{"compound": "V_O near the interface of amorphous HfO2 deposited on monolayer WSe2", "system": "2.5 Å into the amorphous HfO2 from interface 1, total charge +1, reaction: H in the O vacancy → the vacancy + H on a nearby anion", "method": "r2SCAN+rVV10 + harmonic transition-state theory", "remark": "one path at one site in one model; only H's modes are counted; no tunnelling; not checked against measurements", "deuterium kinetic isotope effect (kH/kD) on the forward rate constant at 125 °C": 1.6, "deuterium kinetic isotope effect (kH/kD) on the forward rate constant at 400 °C": 1.5, "reverse H/D kinetic isotope effect at 125 °C": 4.3, "reverse H/D kinetic isotope effect at 400 °C": 2.5}
{"compound": "H_i near the Si3N4/Al0.25Ga0.75N interface, both polar faces of Al0.25Ga0.75N", "system": "1.2 Å into the Al0.25Ga0.75N from interface 1, the metal face, (0001), of Al0.25Ga0.75N against Si3N4, bonded to 1 N at charge +1, bonded to 2 Al + 1 Ga at charge -1", "method": "DFT (r2SCAN)", "remark": "one site in one model; a metastable level in HSE06; the H stays a proton, with its electrons on the stack's own atoms; its depth differs with its charge; the same calculation in HSE06 missed its lab check", "trap energy ET − EV for the 0/-1 transition, with respect to the Al0.25Ga0.75N valence band [eV]": 1.80}
{"compound": "amorphous Al2O3 between TiN(001) electrodes", "system": "Al atom (bonded to 4 O at 1.86 to 1.99 Å and 1 N at 1.92 Å; 2.1 Å into the amorphous Al2O3 from the electrode's outer plane) in a stack", "method": "PBEsol ΔSCF on r2SCAN geometries", "remark": "atoms' shifts narrowly missed their lab check; one small model of the interface; the stack has a lower, rebuilt form; the oxide's binding energies are probably too high", "Al 2p core-level binding energy referenced to EF and calibrated against one experimental peak [eV]": 75.68}
{"compound": "Zr_W–V_S complex in free-standing monolayer 2H-WS2", "method": "rev-vdW-DF2", "remark": "such values missed their lab check", "ε(0/−) − Ev [eV]": 0.60, "Ec − ε(0/−) [eV]": 1.26, "vacuum-aligned ε(0/-1) [eV]": -5.33, "ε(−/2−) − Ev [eV]": 1.60, "Ec − ε(−/2−) [eV]": 0.26, "vacuum-aligned ε(-1/-2) [eV]": -4.33}